Simulation summary

Task: estimate the HSE06 ΔSCF on r²SCAN+rVV10 geometries result for a surface Al atom (bonded to 3 N, and to F of the adsorbate; level with the adsorbate-free surface's top heavy atom; one of 2 alike) beside reacted XeF2 (split into Xe (on Al) and 2 × F (on Al)) on clean (10-10)-oriented AlN surface (adsorption density 1.08 nm⁻²) (remark: its lab check passed, but had no case like this; other products may be lower; less sure, as electrons probably drifted into a level that the hole pulls down).
Answer: binding energy offset of the aluminum 2p3/2 photoemission peak from the substrate's own peak 0.66 eV

Task: estimate the HSE06 result for the boron-zinc pair (BGa–ZnGa) in alpha-gallium nitride (charge 0, spin 1/2, about C1 symmetry, nucleus: N with 4 Ga at 1.94 to 1.96 Å, 2.98 Å from the atom with the most spin).
Answer: ¹⁴N principal hyperfine coupling constant (smallest in magnitude) 2.34 MHz, ¹⁴N HFC principal value Aii (second largest in magnitude) 2.35 MHz, largest-magnitude principal component of the nitrogen-14 hyperfine interaction 9.76 MHz and core spin-polarisation contribution to the ¹⁴N Fermi contact term -2.37 MHz

Task: estimate the PBEsol on rescaled r²SCAN geometries result for the argon interstitial (Ar_i) in rhodium silicide in Pnma (a further low-energy defect structure, host Si dislodged to an off-lattice position by Ar taking its site, 6 Rh and 1 Si around the Ar atom, which lies 0.51 Å from the closest ideal Si site) (remark: not checked against measurements; the small cell strains the interstitial, raising its energy).
Answer: ZPE-uncorrected site energy measured from the r2SCAN-preferred argon site (coordination of 4 Rh and 3 Si, host silicon displaced off the lattice sites) 0.44 eV

Task: estimate the r2SCAN result for an O atom (bonded to 4 Zn; 3.80 Å from the defect) at an O vacancy (charge 0; the missing O was bonded to 2 Ga and 1 Zn; nearest metals Ga at 1.5 Å, Ga at 1.6 Å, Zn at 2.4 Å, Ga at 3.3 Å and Zn at 3.5 Å) in a-InGaZnO (In:Ga:Zn = 1:3:6) (remark: such values missed their lab check; a learned potential made the glass).
Answer: ¹⁷O NMR quadrupolar coupling parameter C_Q 1.70 MHz and electric-field-gradient (EFG) asymmetry η 0.45

Task: estimate the transition-state theory on HSE06-D3(BJ)//r²SCAN+rVV10 with a ωB97M-V cluster correction result for the reaction O-H* + SiCl4 + NH3 → O-SiCl3* + NH3·HCl (first ligand exchange) on (101) face of α-cristobalite (SiO2) bearing 4.9 single silanols (≡Si–OH) per square nanometre (1.63 nm² supercell) (remark: r2SCAN+rVV10 missed its lab check on barriers).
Answer: log10 surface reaction rate constant (s⁻¹, from the adsorbed state, 100 °C) 6.6, log10 surface reaction rate constant (s⁻¹, from the adsorbed state, 200 °C) 7.5, log10 surface reaction rate constant (s⁻¹, from the adsorbed state, 300 °C) 8.1 and log10 surface reaction rate constant (s⁻¹, from the adsorbed state, 400 °C) 8.5

Task: estimate the HSE06 result for the silicon-vacancy pair (SiHf–VO) in ferroelectric orthorhombic hafnium oxide (charge +1, spin 1/2, on the O site with 4 Hf at a mean 2.18 Å, about C1 symmetry, nucleus: Si with 5 O at 1.74 to 1.86 Å, part of the defect, 3.77 Å from the atom with the most spin) (remark: the electron may be partly the host's own; the isotropic part lacks core polarization).
Answer: isotropic hyperfine interaction with the ²⁹Si nucleus -6.85 MHz and A_dip(²⁹Si) (A∥ = A_iso + 2A_dip) -0.38 MHz

Q: What does LAK on r²SCAN geometries give for an O atom (bonded to 3 In at 2.09 to 2.12 Å) in amorphous In-Zn-O with In:Zn = 2:1 (quenched structure 6, no defects) (remark: such values missed their lab check; a learned potential made the glass)?
A: The ¹⁷O NMR quadrupolar coupling parameter C_Q is 4.45 MHz.

Q: What does HSE06 on r²SCAN geometries give for an O atom (bonded to 4 In; to 3 In without the defect; 2.37 Å from the defect) at interstitial H (charge -1; as H on metal; nearest metals In at 1.8 Å, In at 2.0 Å, In at 2.9 Å, In at 3.1 Å and In at 3.1 Å) in amorphous In2O3 (remark: such values missed their lab check; a learned potential made the glass; usually not the lowest form at this charge; includes a lasting rearrangement of the glass)?
A: The ¹⁷O NMR quadrupolar coupling parameter C_Q is 3.75 MHz.